First-principles data

reaction SiH₂Cl₂* → SiH₂Cl* + Cl* on Si-terminated Mo₃Si(110) precovered with 3.7 PF₃ per nm², 1.35 nm² cell by harmonic transition-state theory on RPBE//rev-vdW-DF2 (remark: the layer rearranges into a higher form than its reference, and a lower one may exist; an adsorbed state may be short-lived; the reactant is unbound in this method, so this means little) → log10 of the forward rate constant in s⁻¹ (200 °C) 4.6, log10 of the forward rate constant in s⁻¹ (300 °C) 6.0, log10 of the forward rate constant in s⁻¹ (400 °C) 7.1
Si₀.₅Ge₀.₅(100) with Si–OH and Ge–H on each dimer, the two orientations alternating along the row, recoil ejection of Si(OH) from the surface, kick along the outward normal to the group Si(OH) as a whole, which has 2 Si-Ge and 1 Si-Si bonds to the surface and whose Si lies 2.13 Å below the highest atom, 1.22 nm² cell at 0 K, one trajectory after a recoil of 8.098 eV by r2SCAN molecular dynamics → rise of the Si(OH) (at 103.3 fs) 3.51 Å, rise of the Si(OH) (at 128.52 fs) 4.02 Å
amorphous In-Zn-O with In:Zn = 5:1, O atom (bonded to 3 In and 1 Zn at 2.00 to 2.43 Å), defect-free, quenched sample 4 by HSE06 on r2SCAN geometries (remark: such values missed their lab check; a learned potential made the glass) → quadrupole coupling C_Q of ¹⁷O 5.91 MHz
O interstitial near the amorphous Al₂O₃/bixbyite In₂O₃(001) interface, 0.4 Å into the amorphous Al2O3 from interface 2, bonded to 2 Al + 1 In at charge +2, bonded to 4 Al at charge -2 by DFT-r2SCAN (remark: one site in one model; the defect moves or rebonds away from this site; its depth differs with its charge; the same calculation in HSE06 missed its lab check) → effective correlation energy U (charge 0) 1.21 eV, effective correlation energy U (charge -1) 0.19 eV
amorphous Ga-Zn-O with Ga:Zn = 1:2, Zn atom (neighbours O at 1.87, 1.88 and 1.99 Å; nearest metal Zn at 2.84 Å; 2.83 Å from the defect) at an O vacancy (charge +2; the missing O was bonded to 2 Ga and 1 Zn; nearest metals Zn at 2.8 Å, Ga at 2.9 Å, Ga at 3.0 Å, Zn at 3.0 Å and Ga at 3.3 Å) by r2SCAN ΔSCF (remark: not checked against measurements; a learned potential made the glass; includes a lasting rearrangement of the glass; without the cell's charged background, about 0.2 eV higher per unit of positive charge) → core-level Zn 2p binding-energy shift (relative to its element's mean in the defect-free film) 0.74 eV
H₂SO₅ oxidation of the Ge–Ge linkage of Ge(GeH₃)₂(OH)-GeH₃ (a molecular model of germanium) in water, 3 further explicit waters, etchant at 1 mol/L, its parts already together, one-step oxidation by ωB97M-V/SMD//B3LYP-D4 (remark: this method missed its lab check; probably too high, as this functional overestimates saddles with a long O-O bond) → electronic energy of the transition state relative to the separated reactants (2 Ge-O bonds form, Ge-Ge breaks, O-O breaks and H transfer) 53.6 kJ/mol
Cl elimination from cyclo[CH(SiCl₃)CHCHCHCH]* to cyclo[CH(SiCl₂)CHCHCHCH]* + Cl* on HfSi(210) with Si termination (axes b < c < a) by rev-vdW-DF2 (remark: this method missed its lab check) → activation barrier from the adsorbed reactant 0.33 eV, energy of the transition state relative to the gas-phase reactant -0.83 eV
near-interface Ge dangling bond with three Ge back-bonds at HfO₂/Ge(001), 0.7 Å into the Ge from interface 2, the lower (001) face of Ge against HfO2, total charge 0, reaction: Ge-H → bare Ge + H in a nearby bond by HISS + transition-state theory with a kT/h prefactor (remark: one path at one site in one model; not checked against measurements) → log10 of the zero-point-corrected forward rate per second (at 125 °C) -13.2, log10 of the zero-point-corrected forward rate per second (at 400 °C) -2.3, log10 of the zero-point-corrected reverse rate per second (at 125 °C) 6.0, log10 of the zero-point-corrected reverse rate per second (at 400 °C) 9.1
ZrSi2 (space group Cmcm), free-standing 0.59 nm diameter [100] nanowire, 6 atoms per repeat, as Zr2Si4 by DFT-r2SCAN (remark: not checked against measurements; magnetic here, unlike the bulk, perhaps spuriously) → excess energy over the bulk crystal (0 K) 1.490 eV/atom, excess energy per nominal surface area (0 K) 2.10 J/m²
monoclinic ZrO2 (space group P21/c), Nb on Zr's site next to Si on Zr's site, charge 0, spin 1/2, about C1 symmetry, nucleus: Nb with 7 O at 2.00 to 2.51 Å, part of the defect and with the most spin by PBEsol on HSE06 geometries (remark: not checked against measurements) → quadrupole coupling eQVzz/h of ⁹³Nb 90.3 MHz
rock-salt MgO, Alᵢ, charge +3 by PBEsol (partly with r2SCAN force constants) + T-matrix (remark: not checked against measurements; the defect's scattering is probably a little low; a charged defect's resonance can depend on the cell's size) → lowest resonant phonon-scattering frequency (sharp or broad, from the scattering phase shifts) 3.8 THz
vapor-phase conversion of MoF₅ to Mo(N(CH₃)₂)F₄ by protonolysis with HN(CH₃)₂ (byproduct HF) by ωB97X-D3(BJ) → Mo-F distance (reacting bond in the first reactant) 1.81 Å, Mo-F Mayer bond order (reacting bond in the first reactant) 0.96, Hirshfeld charge on the Mo in the first reactant 1.08 e, H-N distance (reacting bond in the second reactant) 1.01 Å, H-N Mayer bond order (reacting bond in the second reactant) 0.98
OsSi (space group Pm-3m), free-standing 0.62 nm thick (110) film, 3 atomic layers by DFT-r2SCAN → relaxed interlayer spacing (layers 1 and 2 from the top) 2.050 Å, relaxed interlayer spacing (layers 2 and 3 from the top) 2.049 Å
bixbyite In₂O₃, Li(In), C2-symmetric In site, charge +1, 1 unpaired electron by DFT-r2SCAN (remark: rough, as an atom is too loosely held to be harmonic) → on-site force constant of Li (softest direction) 1.8 eV/Å², on-site force constant of Li (intermediate direction) 3.5 eV/Å², on-site force constant of Li (stiffest direction) 4.7 eV/Å²
a regular Si-O bond near the interface of HfO2 on Si(001), 0.4 Å into the Si from interface 1, the upper (001) face of Si against HfO2, total charge 0, reaction: Si-O + H2 → Si-H + H-O by HISS (remark: one path at one site in one model; not checked against measurements) → energy of the initial state relative to the neutral site alone and H2 in the gas 0.42 eV, energy of the transition state relative to the neutral site alone and H2 in the gas 2.69 eV, energy of the final state relative to the neutral site alone and H2 in the gas 2.49 eV
AlRh (space group #221), W randomly substituted for Rh, 6.1 per 100 lattice sites, or 12% of the Rh sites by DFT-PBEsol → shortest distance from W to the nearest W 2.46 Å, shortest distance from W to the nearest Rh 2.96 Å, shortest distance from W to the nearest Al 2.52 Å, shortest distance from Rh to the nearest Rh 2.90 Å, shortest distance from Rh to the nearest Al 2.42 Å, shortest distance from Al to the nearest Al 2.75 Å